Simulation summary

According to PBE, cubic AlNb<sub>4</sub>Te<sub>8</sub> [F-43m, #216] has an E<sub>form</sub> of -0.4 eV per atom.
Measurements on In2Te3 (F-43m) find a formation enthalpy of -191.7 kJ/mol, or -0.3974 eV/atom. At the r²SCAN+D4 level, Bi2Te3-type In<sub>2</sub>Te<sub>3</sub> [R-3m, #166] shows an E<sub>form</sub> of -0.4 eV per atom.
At the vdW-DF2 level, a two-dimensional crystal of ordered Hf<sub>0.5</sub>Zr<sub>0.5</sub>S<sub>3</sub> (remark: doubtful: it includes the strain energy of another functional's geometry) shows an E<sub>form</sub> of -1.3 eV per atom.
At the r²SCAN+D3(BJ) level, a two-dimensional crystal of rhombohedral ordered In<sub>0.5</sub>Ga<sub>0.5</sub>Se<sub>0.5</sub>Te<sub>0.5</sub> [R3m, #160] (1 layer thick) shows an E<sub>form</sub> of -0.5 eV per atom.
According to MS2, tetragonal AlGaIrRu [P4mm, #99] (remark: doubtful: it includes the strain energy of another functional's geometry) has an E<sub>form</sub> of -0.6 eV per atom.
At the r2SCAN level, Cd3HgZnSe5 [Cm] shows an E<sub>form</sub> of -0.7 eV per atom.
At the LDA level, Sn2Ge2CSi7 [Cm] (remark: doubtful: it includes the strain energy of another functional's geometry) shows an E<sub>form</sub> of 0.3 eV per atom.
At the optB88-vdW level, cubic Ir<sub>4</sub>C [Pm-3m, #221] (remark: doubtful: it includes the strain energy of another functional's geometry) shows an E<sub>form</sub> of 0.6 eV per atom.